DFT results

F* on Ir(111) with 2.9 pre-adsorbed I* per nm², 1.03 nm² of surface per periodic cell / rev-vdW-DF2 / shortest bond from adsorbate F to surface Ir: 2.00 Å